First-principles data

hybrid DFT (HSE06) predicts that a neutral Au vacancy (5-fold site) in La2Au3AgAl4 (P-4m2) (30-atom cell) has a density of states within about 0.4 eV of the Fermi energy of 0.466 states/eV per atom. r2SCAN+rVV10 gives titanium at the manganese position (Ti_Mn) in Heusler Cu2InMn (1 in 8) a density of states within about 0.4 eV of the Fermi energy of 0.376 states/eV per atom, a spin polarization near the Fermi level of -1.85 % and a maximum atom-resolved spin moment of 4.075 μB. DFT (PBEsol) gives lithium at the silver position (Li_Ag) in Ag2Ca3Zn (C2/m, No. 12) (1 in 8) a density of states within about 0.4 eV of the Fermi energy of 0.715 states/eV per atom. HISS gives a neutral Ag-on-Zn antisite in LaAg8Zn4 (C2/m) (26-atom cell) a density of states within about 0.4 eV of the Fermi energy of 0.328 states/eV per atom. hybrid DFT (HSE06) gives N substituting for C in Hf2CSb (R-3m) (1 in 7) a density of states within about 0.4 eV of the Fermi energy of 0.407 states/eV per atom. Measurements on DyRh2Si2 (I4/mmm) find an ordered moment of 9.9 μB (for Dy, neutron diffraction). HISS predicts that DyRh2Si2 (I4/mmm, No. 139) has a density of states within about 0.4 eV of the Fermi energy of 0.264 states/eV per atom, a spin polarization near the Fermi level of 0.70 % and a maximum atom-resolved spin moment of 5.056 μB. DFT (r2SCAN) predicts that O substituting for S (site 2 of 2) in Y4AlS3 (Cmmm) (1 in 12) has a density of states within about 0.4 eV of the Fermi energy of 0.354 states/eV per atom. HSEsol predicts that titanium at the neptunium position (Ti_Np) in Th3P4-type As4Np3 (8.33% Ti) has a density of states within about 0.4 eV of the Fermi energy of 0.202 states/eV per atom, a spin polarization near the Fermi level of 42.81 %, a net magnetic moment of the simulation cell (spin only) of 33.02 μB and a maximum atom-resolved spin moment of 3.004 μB. DFT (LDA) predicts that MoNbS8W2 (Pmm2, No. 25) has a density of states within about 0.4 eV of the Fermi energy of 0.300 states/eV per atom. BEEF-vdW gives Ga substituting for Si (9-fold site) in NbMoSi (P31m) (1 in 9) a density of states within about 0.4 eV of the Fermi energy of 0.499 states/eV per atom. r2SCAN+D4+SOC gives neutral antisite gallium on the silicon sublattice (Ga_Si) in Ba2Ga3Si (Fmmm, No. 69) (24-atom cell) a density of states within about 0.4 eV of the Fermi energy of 0.465 states/eV per atom. DFT (r2SCAN) gives Sc substituting for Hf in HfMoGe (P31m) (1 in 9) a density of states within about 0.4 eV of the Fermi energy of 0.837 states/eV per atom. DFT (LDA) gives Co5MnPt4 (P4/m, No. 83) a density of states within about 0.4 eV of the Fermi energy of 1.528 states/eV per atom, a spin polarization near the Fermi level of -22.66 % and a maximum atom-resolved spin moment of 2.840 μB. HSE12s gives BaGa2MgZn2 (P-3m1, No. 164) a density of states within about 0.4 eV of the Fermi energy of 0.398 states/eV per atom. BLYP predicts that Au6Cu3In4Pd3 (Fmmm, No. 69) (remark: doubtful) has a density of states within about 0.4 eV of the Fermi energy of 0.335 states/eV per atom. optB88-vdW predicts that Al substituting for Pt (next to 3 Pt and 3 Te) in Pt2Te3 (C2/m) (1 in 12) has a density of states within about 0.4 eV of the Fermi energy of 0.352 states/eV per atom. r2SCAN+SOC predicts that a neutral H interstitial in TaW2B4 (Immm) (35-atom cell) has a density of states within about 0.4 eV of the Fermi energy of 0.306 states/eV per atom. DFT (PBEsol) predicts that Ta2IrAl3 (P63/mmc) has a density of states within about 0.4 eV of the Fermi energy of 0.512 states/eV per atom, a polycrystalline shear modulus in the Voigt-Reuss-Hill approximation of 113.8 GPa, a VRH Young's modulus of 286.6 GPa, a second-order elastic constant C11 of 335.5 GPa, a second-order elastic constant C12 of 112.7 GPa and a second-order elastic constant C13 of 134.0 GPa. DFT (PBEsol) gives phosphorus at the carbon position (P_C) in CV2 (P-3m1, No. 164) (1 in 9) a density of states within about 0.4 eV of the Fermi energy of 0.661 states/eV per atom. hybrid DFT (HSE06) gives a neutral missing lanthanum atom (V_La) in IrLa2Ni3Sn4 (P-4m2, No. 115) (30-atom cell) a density of states within about 0.4 eV of the Fermi energy of 0.491 states/eV per atom. r2SCAN+SOC predicts that Bi2Sb3TeY6 (P-1, No. 2) has a density of states within about 0.4 eV of the Fermi energy of 0.225 states/eV per atom. DFT (r2SCAN) predicts that a neutral missing tin atom (V_Sn) in HfSnZr (Pnma, No. 62) (24-atom cell) has a density of states within about 0.4 eV of the Fermi energy of 0.871 states/eV per atom. hybrid DFT (HSE06) predicts that AuSrZn3 (I4mm, No. 107) has a density of states within about 0.4 eV of the Fermi energy of 0.434 states/eV per atom. rVV10 gives a neutral missing selenium atom (V_Se) (next to 1 Ti and 2 Zr) in Se10Sn2TiZr2 (C2/m, No. 12) (30-atom cell) a density of states within about 0.4 eV of the Fermi energy of 0.339 states/eV per atom.